{"formula": "Y2Be2GeO7", "sg": "P-421m", "case": "holes", "xc": "HSE06 + SOC", "S at carrier concentration 1e+18 cm⁻³ and T = 300 K [uV/K]": 767, "S at carrier concentration 1e+19 cm⁻³ and T = 300 K [uV/K]": 569, "S at carrier concentration 1e+20 cm⁻³ and T = 300 K [uV/K]": 374, "S at carrier concentration 1e+21 cm⁻³ and T = 300 K [uV/K]": 191}
{"formula": "Fe5Ni2", "sg": "I4/mmm, tetragonal", "xc": "r²SCAN", "√⟨u²⟩ per Cartesian component for Fe at 298 K [Å]": 0.072, "√⟨u²⟩ per Cartesian component for Ni at 298 K [Å]": 0.090}
{"formula": "Sm2Pd2Cd", "sg": "P4/mbm, tetragonal", "xc": "r²SCAN", "Δ_SC (no 4f moments) [meV]": 0.23, "relative spread of the superconducting gap, neglecting 4f magnetic moments [%]": 78, "London penetration depth λ_L without 4f magnetic moments [nm]": 66, "SC coherence length (4f electrons treated as nonmagnetic) [nm]": 240, "phonon-enhanced Sommerfeld coefficient [mJ/(K² mol of formula units)]": 13, "sum of the spin-up and spin-down DOS at the Fermi energy [per eV per atom]": 0.70}
{"formula": "beta-tin selenide", "xc": "r2SCAN + SOC", "remark": "The undoped crystal's own electrons and holes change the coefficient by 10 μV/K or more up to 10¹⁸ per cm³ at 600 K and up to 10¹⁹ at 900 K, and the second set's often at heavier doping and lower temperature too. Those values hang on the gap, and on giving electrons and holes the same relaxation time. r2SCAN usually makes a gap too narrow. HSE06 gives these bands a gap of 0.45 eV", "Seebeck coefficient α at 300 K without doping [uV/K]": 126, "Seebeck coefficient α at 600 K without doping [uV/K]": 70, "Seebeck coefficient α at 900 K without doping [uV/K]": 38}
{"formula": "InSbS", "sg": "C2/m, monoclinic", "xc": "r2SCAN+rVV10 and r2SCAN", "position of the strongest infrared absorption band [cm^-1]": 234, "absolute infrared intensity of the most intense band [km/mol]": 331, "total IR intensity [km/mol]": 789, "wavenumber of the highest-lying longitudinal polar phonon [cm^-1]": 287}
{"formula": "As2Se2S", "sg": "R-3m, rhombohedral", "xc": "r2SCAN+rVV10", "As–Se nearest-neighbor distance [Å]": 2.60, "As–S nearest-neighbor distance [Å]": 2.70}
{"formula": "Cu2ScGaO4", "sg": "P-3m1", "case": "at 600 K", "xc": "r²SCAN", "50% quantile of the κ_L-weighted phonon frequency distribution [cm^-1]": 94, "90% quantile of the κ_L-weighted phonon frequency distribution [cm^-1]": 287}
{"formula": "Ca2Ta2O7", "sg": "C2/m", "case": "at 600 K", "xc": "r²SCAN", "phonon thermal conductivity [W m⁻¹ K⁻¹]": 2.6, "isotopically pure lattice thermal conductivity [W m⁻¹ K⁻¹]": 2.6, "κ_lat (grain size 100 nm) [W m⁻¹ K⁻¹]": 2.1, "thermal diffusivity of the lattice [mm²/s]": 1.1, "C_V/V [MJ/(m³ K)]": 2.38, "heat-capacity-weighted relative anharmonic linewidth (% of phonon frequency)": 5.8}
{"formula": "Cd2ZnSe3", "sg": "Imm2, orthorhombic", "xc": "r2SCAN+rVV10", "remark": "without LO-TO splitting", "maximum zone-center phonon frequency (no LO-TO splitting) [cm^-1]": 215}
{"formula": "ordered Sc2Se0.5S2.5", "sg": "C2/m, monoclinic", "case": "p-type transport", "xc": "HSE06 + SOC", "(PF/τ)_max (300 K) [×10¹⁰ W/(m K² s)]": 8.9, "(PF/τ)_max (600 K) [×10¹⁰ W/(m K² s)]": 22, "(PF/τ)_max (900 K) [×10¹⁰ W/(m K² s)]": 35}
{"formula": "Al2IrO6", "sg": "P42/mnm", "xc": "r²SCAN", "remark": "may be too low, without LO-TO splitting", "phonon cutoff frequency [cm^-1]": 826}
{"formula": "SrLaCrO4", "sg": "I4mm", "xc": "r2SCAN+U", "u_rms of Sr along c at 298 K [Å]": 0.060, "rms vibrational amplitude of strontium in a direction perpendicular to c at 298 K [Å]": 0.078, "u_rms of La along c at 298 K [Å]": 0.057, "rms vibrational amplitude of lanthanum in a direction perpendicular to c at 298 K [Å]": 0.074, "u_rms of Cr along c at 298 K [Å]": 0.061, "rms vibrational amplitude of chromium in a direction perpendicular to c at 298 K [Å]": 0.049}